Simulation summary

- ScLuAl2O6 (space group P21/c, no. 14): DFT-PBEsol E_f -3.17 eV atom⁻¹